Computed values

Compound & System & Method & Remark & Binding energy E$_{b}$ of the hafnium 4f7/2 level with respect to the vacuum level of the surface without adsorbates (calibrated to one measured line) [eV] \\
\hline
bare monoclinic HfO2(001) & surface Hf atom (bonded to 4 O, and to N of the adsorbate; 0.6 Å below the adsorbate-free surface's top heavy atom) beside intact adsorbed SiMe3(NMe2), coverage 0.95 per nm² & r2SCAN ΔSCF on r2SCAN+rVV10 geometries & its lab check passed, but had no case like this; the surface is metastable, as it has a lower form; its calibration, in a metal, may not carry over; a bond of the surface opens; less sure for a transition metal in a compound & 22.15 \\